Simulation summary

We ran r²SCAN+rVV10 on the zinc molybdenum telluride Zn$_2$Mo$_5$Te$_{12}$ [Fmm2, orthorhombic] and found that its volume is 27.0 Å³ per atom.
We ran PBE0 on NaScTi2O6 [P312] and found that its theoretical band gap is 5.54 eV.
We ran r²SCAN+rVV10 on the thallium copper hafnium telluride TlCuHfTe$_3$ [Pnma, orthorhombic] and found that its shear modulus is 17 GPa and its Young's modulus is 43 GPa.
We ran r²SCAN0 on the cesium aluminum oxide CsAlO$_2$ [Fd-3m, cubic] and found that its theoretical band gap is 7.57 eV.
When the zirconium niobium carbide ZrNbC$_2$ [P4/mmm, tetragonal] is calculated with r2SCAN, the formation energy is -0.81 eV per atom.
We ran r2SCAN on wurtzite BeTe [P6$_3$mc, hexagonal] (temperature: 300) and found that its lattice thermal conductivity along c at 300 K by the Boltzmann equation in r2SCAN is 58.14 W/(m K).
We ran r2SCAN on Zn11SiSb10 [P1] (temperature: 300) and found that its lattice thermal conductivity along c at 300 K by the Boltzmann equation in r2SCAN is 1.58 W/(m K).
When ordered AlAs$_{0.2}$P$_{0.8}$ [Cmc2$_1$, orthorhombic] is calculated with r²SCAN+rVV10, the net magnetic moment is 0.00 μB per atom.